Calculated properties

Task: estimate the rev-vdW-DF2 result for Pt in place of one Si atom 4.5 Å below the Si-terminated hexagonal MoSi2(10-11) surface.
Answer: height of Pt above the clean surface's top atoms -4.52 Å, displacement of Pt from the lattice site 0.05 Å, distance from Pt to the nearest Si 2.50 Å, distance from Pt to the nearest Mo 2.68 Å, Bader charge of Pt -1.21 e and largest displacement of a host atom 0.19 Å